YSbTe(102) [Pnma, #62]
functional: DFT-r2SCAN
surface energy: 0.58 J/m2

GdScO3 [Pnma], (001) surface
functional: DFT-r2SCAN
surface energy: 1.51 J/m2

V2SnC MAX phase [P63/mmc], (10-10) surface
functional: DFT-r2SCAN
remark: perhaps lowered by a distortion
surface energy: 1.50 J/m2

Mg3SeS2(13-3) [Cc, #9]
functional: DFT-r2SCAN
surface energy: 0.62 J/m2

AlIrMg2(0001) [P63/mmc, #194]
functional: DFT-r2SCAN
surface energy: 0.91 J/m2

Na2SnS2 [Pnma], (101) surface
functional: r2SCAN+rVV10
surface energy: 0.48 J/m2

WHgN2(0001) [P63/mmc, #194]
functional: DFT-r2SCAN
surface energy: 0.87 J/m2

Sn2Ag2Ba(102) [I4/mmm, #139]
functional: r2SCAN+rVV10
surface energy: 0.84 J/m2

Hf4N(100) [Pm-3m, #221]
functional: DFT-r2SCAN
surface energy: 1.81 J/m2

PbHg5(032) [Pmmn, #59]
functional: r2SCAN+rVV10
surface energy: 0.47 J/m2

SrSbO2Cl(010) [Cmcm, #63]
functional: r2SCAN+rVV10
surface energy: 0.56 J/m2

CuCaSi2(131) [Cmcm, #63]
functional: DFT-r2SCAN
surface energy: 0.92 J/m2

TaMnO4(111) [P-1, #2]
functional: DFT-r2SCAN
surface energy: 0.75 J/m2

Pd2Sr3P3(041) [Cmcm, #63]
functional: DFT-r2SCAN
surface energy: 0.84 J/m2

IrTaO4 [I41md], (100) surface
functional: DFT-r2SCAN
surface energy: 1.33 J/m2

CdMg4Te5(130) [I-4, #82]
functional: r2SCAN+rVV10
surface energy: 0.53 J/m2

MoLaO4(101) [I41/a, #88]
functional: DFT-r2SCAN
surface energy: 0.95 J/m2

Sn4NaSe8(0001) [P-3m1, #164]
functional: r2SCAN+rVV10
surface energy: 0.20 J/m2

Al3Zn(110) [Pm-3m, #221]
functional: DFT-r2SCAN
surface energy: 0.96 J/m2

AsIO5(010) [Cc, #9]
functional: DFT-r2SCAN
surface energy: 0.48 J/m2

Y5GeS4 [I4/m], (001) surface
functional: DFT-r2SCAN
surface energy: 0.71 J/m2

Y2CTe [P63/mmc], (21-30) surface
functional: r2SCAN+rVV10
surface energy: 1.09 J/m2

wurtzite-derived orthorhombic zinc tin nitride(320) [Pna21, #33]
functional: r2SCAN+rVV10
remark: may be polar
surface energy: 1.91 J/m2

Zn3Al2 [R-3m], (0001) surface
functional: DFT-r2SCAN
surface energy: 0.81 J/m2